First-principles data

non-crystalline Si3N4 with 4.3 surface NH2 and 4.3 surface NH per square nanometer, reaction N-H* + Mo(C6H6)2 → N-Mo(C6H6)(C6H6·H)*, 1.16 nm² supercell / HSE06-D3(BJ)//r2SCAN+rVV10 (remark: r2SCAN+rVV10 missed its lab check on barriers; a lower path may exist; a structure isn't fully relaxed; an approximate top, which may be no true saddle; its edge-sharing tetrahedra may be unusually reactive; one patch of a glass that a learned potential made; the slab has a lower form) / transition-state energy (relative to the separated reactants): 1.03 eV